DFT results

Q: What does TASK give for an S vacancy with added H near the interface of amorphous HfO2 on monolayer WS2 (1.5 Å inside the WS2 monolayer, measured from interface 1) (remark: one site in one model; one charge is only metastable; the same calculation in HSE06 missed its lab check)?
A: The transition level above valence band of monolayer WS2 (-2/-3) is 2.92 eV.